First-principles data

* CdO (cadmium monoxide) [I4/mcm]: DFT (r2SCAN) nearest neighbours (Cd–O) 2.19 Å
* InZn₂La₃ [P4/mmm]: DFT (r2SCAN) magnetic moment 0.0 μB per atom